Computed values

* 4H-SiC, Cu_{C} defect, 4H structure, k site of the C sublattice, charge state 0, 2S = 3, n_def = 1e20 cm⁻³, isotropic average: PBEsol (partly with r²SCAN force constants) + T-matrix and Boltzmann transport (remark: the same calculation in r2SCAN missed its lab check; leaves out scattering by the defect's spin or reorientation; from a small supercell, whose images affect the defect strongly) kL (T = 300 K, boundary scattering length 20 nm) 23.5 W m⁻¹ K⁻¹, kL (T = 300 K, boundary scattering length 100 nm) 48.2 W m⁻¹ K⁻¹, kL (T = 300 K, boundary scattering length 1000 nm) 79.4 W m⁻¹ K⁻¹